amorphous SiO2 with 4.1 OH per nm², reaction O-H* + Ru(EtCp)2 → O-Ru(EtCp)* + EtCpH (Ru(EtCp)2 = bis(ethylcyclopentadienyl)ruthenium) at a full inhibitor layer of pivalic acid (bound by tBuCOOH + OH* → C5H9O2* + H2O; 2.8 per nm²), 1.45 nm² cell, gas at 10 Pa by transition-state theory on optB88-vdW//r²SCAN+rVV10 (remark: not checked against measurements; one patch of a glass that a learned potential made; the slab has a lower form; with estimated vibrations) -> Arrhenius activation energy of the reaction from the adsorbed state (250 °C) 3.13 eV, log10 of the rate constant of the reaction from the adsorbed state in s⁻¹ (250 °C) -19.1, log10 of the reverse rate constant in s⁻¹ (250 °C) 5.9, log10 of the reaction probability per collision (250 °C) -29.3
bare Mo(110), reaction Mo(NtBu)2(NMe2)2 → Mo(NtBu)2(NMe2)* + NMe2* (Mo(NtBu)2(NMe2)2 = bis(tert-butylimido)bis(dimethylamido)molybdenum) at a full inhibitor layer of acetylacetone (enol) (bound by Hacac → C5H7O2* + ½ H2; 3.3 per nm²), less one molecule per cell,, 1.54 nm² cell, gas at 10 Pa by transition-state theory on optB88-vdW//r²SCAN+rVV10 (remark: not checked against measurements; with estimated vibrations) -> Arrhenius activation energy of the reaction from the adsorbed state (250 °C) 1.71 eV, log10 of the rate constant of the reaction from the adsorbed state in s⁻¹ (250 °C) -8.0, log10 of the forward rate per site in s⁻¹, ignoring the reverse reaction (250 °C) -13.7
amorphous HfO$_2$ film surface with an areal OH density of 6.7/nm², reaction O-H* + Hf(NMe2)4 → O-Hf(NMe2)3* + HNMe2 (Hf(NMe2)4 = tetrakis(dimethylamido)hafnium) at a full inhibitor layer of iodoethane (bound by EtI → C2H5* + I*; 1.7 per nm²), less one molecule per cell,, 1.19 nm² cell, gas at 10 Pa by transition-state theory on rev-vdW-DF2//r²SCAN+rVV10 (remark: not checked against measurements; one patch of a glass that a learned potential made; other bonds change too; with estimated vibrations) -> Arrhenius activation energy of the reaction from the adsorbed state (250 °C) 0.42 eV, log10 of the rate constant of the reaction from the adsorbed state in s⁻¹ (250 °C) 9.0, log10 of the reverse rate constant in s⁻¹ (250 °C) 5.8, log10 of the reaction probability per collision (250 °C) -3.4
amorphous Si$_3$N$_4$ film surface with NH$_2$ and NH site densities of 4.3 and 4.3 nm⁻², respectively, reaction N-H* + Hf(NEtMe)4 → N-Hf(NEtMe)3* + HNEtMe (Hf(NEtMe)4 = tetrakis(ethylmethylamido)hafnium) at a full inhibitor layer of acetic acid (bound by AcOH + NH2* → C2H3O2* + NH3; 4.3 per nm²), 1.16 nm² cell, gas at 10 Pa by transition-state theory on HSE06-D3(BJ)//r²SCAN+rVV10 (remark: not checked against measurements; crowded by its periodic images; its edge-sharing tetrahedra may be unusually reactive; one patch of a glass that a learned potential made; the slab has a lower form; with estimated vibrations) -> Arrhenius activation energy of the reaction from the adsorbed state (250 °C) 2.06 eV, log10 of the rate constant of the reaction from the adsorbed state in s⁻¹ (250 °C) -10.0
W(110) (clean surface), reaction HfCl4 → HfCl3* + Cl* at a full inhibitor layer of trimethoxy(phenyl)silane (bound by SiPh(OMe)3 → SiC9H13O3* + ½ H2; 1.3 per nm²), 1.48 nm² cell, gas at 10 Pa by transition-state theory on rev-vdW-DF2//r²SCAN+rVV10 (remark: not checked against measurements; with estimated vibrations) -> Arrhenius activation energy of the reaction from the adsorbed state (250 °C) 0.43 eV, log10 of the rate constant of the reaction from the adsorbed state in s⁻¹ (250 °C) 9.0, log10 of the reverse rate constant in s⁻¹ (250 °C) 0.8, log10 of the reaction probability per collision (250 °C) 0.0
Ru(0001) (clean surface), reaction AlEt3 → AlEt2* + Et* (AlEt3 = triethylaluminium) at a full inhibitor layer of (dimethylamino)trimethylsilane (bound by SiMe3(NMe2) → SiC5H14N* + ½ H2; 1.9 per nm²), less one molecule per cell,, 1.57 nm² cell, gas at 10 Pa by transition-state theory on rev-vdW-DF2//r²SCAN+rVV10 (remark: not checked against measurements; with estimated vibrations) -> Arrhenius activation energy of the reaction from the adsorbed state (250 °C) 0.12 eV, log10 of the rate constant of the reaction from the adsorbed state in s⁻¹ (250 °C) 11.9, log10 of the forward rate per site in s⁻¹, ignoring the reverse reaction (250 °C) 4.3
unpassivated, adsorbate-free p(2x2) Si$_{0.5}$Ge$_{0.5}$(100) with buckled surface dimers, reaction GeCl4 → GeCl3* + Cl*, 1.22 nm² cell, gas at 10 Pa by transition-state theory on optB88-vdW//r²SCAN+rVV10 (remark: r2SCAN+rVV10 missed its lab check on sticking probabilities; a lower path may exist; one random arrangement of the alloy) -> Arrhenius activation energy of the reaction from the adsorbed state (250 °C) 0.20 eV, log10 of the rate constant of the reaction from the adsorbed state in s⁻¹ (250 °C) 10.3, log10 of the reverse rate constant in s⁻¹ (250 °C) -13.4, log10 of the reaction probability per collision (250 °C) -0.9
amorphous Al$_2$O$_3$ film surface with an areal OH density of 7.2/nm², reaction C2H5O* + H2O → EtOH + OH* at a full inhibitor layer of ethanol (bound by EtOH + OH* → C2H5O* + H2O; 5.4 per nm²), 1.11 nm² cell, gas at 10 Pa by transition-state theory on optB88-vdW//r²SCAN+rVV10 (remark: r2SCAN+rVV10 missed its lab check on layers' densities and losses; one patch of a glass that a learned potential made; the reference surface relaxed to a lower form; the slab has a lower form) -> Arrhenius activation energy of the reaction from the adsorbed state (250 °C) 0.78 eV, log10 of the rate constant of the reaction from the adsorbed state in s⁻¹ (250 °C) 4.8, log10 of the reverse rate constant in s⁻¹ (250 °C) 12.4, log10 of the reaction probability per collision (250 °C) -4.3
Cu(111) (clean surface), reaction [C2H5S]* + Hf(NMe2)4 → NMe2* + [C2H5S]Hf(NMe2)3 (Hf(NMe2)4 = tetrakis(dimethylamido)hafnium) at a full inhibitor layer of ethanethiol (bound by EtSH → C2H5S* + ½ H2; 6.1 per nm²), 1.48 nm² cell, gas at 10 Pa by transition-state theory on rev-vdW-DF2//r²SCAN+rVV10 (remark: not checked against measurements; a higher saddle may lie on the way; a surface atom is drawn up, over an unknown barrier; an inhibitor lifts off the surface, over an unknown barrier; from a constrained structure, not a true saddle; includes a rearrangement of the surface; the top may be a constrained point on the way into the layer; with estimated vibrations) -> Arrhenius activation energy of the reaction from the adsorbed state (250 °C) 2.72 eV, log10 of the rate constant of the reaction from the adsorbed state in s⁻¹ (250 °C) -16.3, log10 of the reverse rate constant in s⁻¹ (250 °C) 5.1, log10 of the reaction probability per collision (250 °C) -32.2